Relaxed structures from a DFT study of RuCp2 adsorbed on bare Ti(0001)

They can include metastable forms and reference structures, such as a clean host or a free molecule. Learned potentials proposed many of the starting structures, and made any amorphous part.

A slab (C10H10RuTi64, net moment 11.4 μB), relaxed in r2SCAN+rVV10 with the first 32 atoms held:
85
Lattice="11.7103 0 0 -5.8552 10.1414 0 0 0 28" pbc="T T F"
Ti 0 1.69 5
Ti 2.928 1.69 5
Ti 5.855 1.69 5
Ti 8.783 1.69 5
Ti -1.464 4.226 5
Ti 1.464 4.226 5
Ti 4.391 4.226 5
Ti 7.319 4.226 5
Ti -2.928 6.761 5
Ti 0 6.761 5
Ti 2.928 6.761 5
Ti 5.855 6.761 5
Ti -4.391 9.296 5
Ti -1.464 9.296 5
Ti 1.464 9.296 5
Ti 4.391 9.296 5
Ti 1.464 0.845 7.313
Ti 4.391 0.845 7.313
Ti 7.319 0.845 7.313
Ti 10.246 0.845 7.313
Ti 0 3.381 7.313
Ti 2.928 3.381 7.313
Ti 5.855 3.381 7.313
Ti 8.783 3.381 7.313
Ti -1.464 5.916 7.313
Ti 1.464 5.916 7.313
Ti 4.391 5.916 7.313
Ti 7.319 5.916 7.313
Ti -2.928 8.451 7.313
Ti 0 8.451 7.313
Ti 2.928 8.451 7.313
Ti 5.855 8.451 7.313
Ti -1.569 9.331 9.603
Ti 1.462 9.411 9.575
Ti 5.952 1.724 9.706
Ti -1.536 4.205 9.726
Ti -0.011 6.587 9.652
Ti 2.812 6.765 9.711
Ti 5.879 6.763 9.719
Ti 8.876 1.584 9.838
Ti 0.032 1.652 9.844
Ti 3.011 1.794 9.767
Ti 7.284 4.188 9.781
Ti 1.438 4.252 9.784
Ti 4.39 4.294 9.795
Ti -2.892 6.83 9.844
Ti 4.449 9.232 9.775
Ti -4.321 9.322 9.795
Ti -0.013 8.321 11.547
Ti 4.579 0.714 11.893
Ti 8.772 3.326 11.919
Ti -0.083 3.421 11.932
Ti 7.307 5.865 11.937
Ti 2.751 8.574 11.897
Ti 7.308 0.797 12.023
Ti 1.707 0.917 12.005
Ti 2.872 3.462 11.992
Ti -1.431 5.836 11.966
Ti 4.345 6.186 11.96
Ti 5.974 8.413 11.967
Ti 10.341 0.623 12.11
Ti 5.631 3.257 12.079
Ti 1.583 6.015 12.122
Ti -2.804 8.502 12.097
Ru 0.462 9.25 13.468
C 3.179 0.508 13.675
C 2.714 1.981 13.732
C 3.277 7.272 13.694
C 4.786 7.608 13.709
C 5.146 1.887 13.794
C 3.979 2.846 13.793
C 4.922 9.135 13.803
C 3.511 9.674 13.781
C 2.515 8.568 14.049
C 4.668 0.477 14.054
H 9.175 0.452 14.346
H -3.268 9.955 14.286
H 6.028 2.175 14.374
H 2.984 6.446 14.354
H 2.004 2.205 14.535
H 5.361 7.087 14.481
H 3.954 3.598 14.587
H 5.561 9.464 14.628
H 4.818 0.117 15.082
H 2.129 8.531 15.078

A slab (C10H10RuTi64, net moment 9.3 μB), relaxed in rev-vdW-DF2 with the first 32 atoms held:
85
Lattice="11.6682 0 0 -5.8341 10.1049 0 0 0 27.8992" pbc="T T F"
Ti 0 1.684 4.982
Ti 2.917 1.684 4.982
Ti 5.834 1.684 4.982
Ti 8.751 1.684 4.982
Ti -1.459 4.211 4.982
Ti 1.459 4.211 4.982
Ti 4.375 4.211 4.982
Ti 7.293 4.211 4.982
Ti -2.917 6.737 4.982
Ti 0 6.737 4.982
Ti 2.917 6.737 4.982
Ti 5.834 6.737 4.982
Ti -4.375 9.262 4.982
Ti -1.459 9.262 4.982
Ti 1.459 9.262 4.982
Ti 4.375 9.262 4.982
Ti 1.459 0.842 7.287
Ti 4.375 0.842 7.287
Ti 7.293 0.842 7.287
Ti 10.209 0.842 7.287
Ti 0 3.369 7.287
Ti 2.918 3.369 7.287
Ti 5.834 3.369 7.287
Ti 8.751 3.369 7.287
Ti -1.459 5.895 7.287
Ti 1.459 5.895 7.287
Ti 4.375 5.895 7.287
Ti 7.293 5.895 7.287
Ti -2.917 8.421 7.287
Ti 0 8.421 7.287
Ti 2.918 8.421 7.287
Ti 5.834 8.421 7.287
Ti 1.43 9.379 9.527
Ti 5.91 1.747 9.607
Ti -1.579 4.217 9.616
Ti -0.037 6.545 9.601
Ti 5.868 6.731 9.641
Ti 2.781 6.754 9.642
Ti -1.56 9.283 9.554
Ti 2.997 1.792 9.677
Ti 1.44 4.23 9.663
Ti 7.239 4.162 9.709
Ti 4.36 4.282 9.688
Ti 4.432 9.217 9.722
Ti -4.303 9.317 9.677
Ti 8.865 1.61 9.78
Ti 0.041 1.658 9.765
Ti -2.895 6.839 9.751
Ti -0.001 8.265 11.532
Ti 4.583 0.715 11.832
Ti -0.106 3.442 11.804
Ti 7.313 5.829 11.84
Ti 7.297 0.787 11.884
Ti 1.706 0.917 11.918
Ti 8.755 3.363 11.854
Ti 2.837 3.465 11.895
Ti -1.478 5.786 11.889
Ti 4.333 6.176 11.869
Ti 6.002 8.364 11.87
Ti 2.76 8.568 11.869
Ti 10.343 0.628 12.049
Ti 5.569 3.263 11.988
Ti 1.566 5.963 11.98
Ti -2.829 8.473 11.978
Ru 0.524 9.293 13.426
C 3.172 0.524 13.609
C 2.677 1.991 13.648
C 3.324 7.247 13.641
C 4.842 7.553 13.637
C 5.105 1.945 13.73
C 3.925 2.883 13.722
C 5.002 9.079 13.741
C 3.602 9.635 13.748
C 4.661 0.529 13.991
C 2.589 8.551 14.011
H -3.249 9.917 14.22
H 9.265 0.48 14.287
H 6.009 2.263 14.277
H 3.012 6.399 14.275
H 1.936 2.212 14.436
H 5.432 7.006 14.392
H 3.882 3.653 14.511
H 5.676 9.405 14.55
H 4.835 0.144 15.017
H 2.164 8.517 15.034

A slab (C10H10RuTi64, net moment 2.5 μB), relaxed in vdW-DF2 with the first 32 atoms held:
85
Lattice="11.8977 0 0 -5.9488 10.3037 0 0 0 28.448" pbc="T T F"
Ti 0 1.717 5.08
Ti 2.975 1.717 5.08
Ti 5.949 1.717 5.08
Ti 8.924 1.717 5.08
Ti -1.487 4.294 5.08
Ti 1.487 4.294 5.08
Ti 4.461 4.294 5.08
Ti 7.436 4.294 5.08
Ti -2.975 6.869 5.08
Ti 0 6.869 5.08
Ti 2.975 6.869 5.08
Ti 5.949 6.869 5.08
Ti -4.461 9.445 5.08
Ti -1.487 9.445 5.08
Ti 1.487 9.445 5.08
Ti 4.461 9.445 5.08
Ti 1.487 0.859 7.43
Ti 4.461 0.859 7.43
Ti 7.436 0.859 7.43
Ti 10.41 0.859 7.43
Ti 0 3.435 7.43
Ti 2.975 3.435 7.43
Ti 5.949 3.435 7.43
Ti 8.924 3.435 7.43
Ti -1.487 6.011 7.43
Ti 1.487 6.011 7.43
Ti 4.461 6.011 7.43
Ti 7.436 6.011 7.43
Ti -2.975 8.586 7.43
Ti 0 8.586 7.43
Ti 2.975 8.586 7.43
Ti 5.949 8.586 7.43
Ti 1.467 9.495 9.733
Ti 5.981 1.764 9.804
Ti -1.59 4.296 9.802
Ti 1.445 4.288 9.807
Ti -0.049 6.729 9.806
Ti 5.965 6.844 9.841
Ti -1.554 9.46 9.773
Ti 9.061 1.661 9.938
Ti 3.073 1.79 9.885
Ti 7.401 4.205 9.892
Ti 4.441 4.401 9.887
Ti -2.981 6.939 9.884
Ti 2.863 6.879 9.857
Ti 4.482 9.384 9.927
Ti -4.387 9.518 9.867
Ti 0.073 1.671 9.96
Ti 0.007 8.472 11.882
Ti -0.108 3.484 12.031
Ti 4.662 0.741 12.149
Ti 7.453 0.829 12.054
Ti 8.939 3.415 12.084
Ti 2.876 3.564 12.098
Ti -1.548 5.909 12.093
Ti 7.445 5.924 12.052
Ti 1.498 6.006 12.104
Ti 6.142 8.531 12.09
Ti -2.908 8.552 12.131
Ti 1.77 0.946 12.194
Ti 5.66 3.377 12.215
Ti 4.412 6.349 12.173
Ti 2.806 8.74 12.207
Ti 10.576 0.66 12.266
Ru 0.614 9.65 13.762
C 3.236 0.695 13.997
C 2.706 2.148 13.967
C 3.942 3.07 14.02
C 3.546 7.493 14.044
C 5.059 7.778 13.978
C 5.233 9.311 14.036
C 5.142 2.156 14.061
C 3.835 9.879 14.081
C 4.73 0.738 14.341
C 2.824 8.803 14.374
H 9.633 0.53 14.594
H 6.038 2.507 14.581
H -3.284 10.285 14.596
H 1.946 2.387 14.717
H 3.233 6.642 14.652
H 5.679 7.239 14.698
H 3.888 3.865 14.768
H 5.941 9.661 14.791
H 4.981 0.319 15.326
H 2.33 8.82 15.354
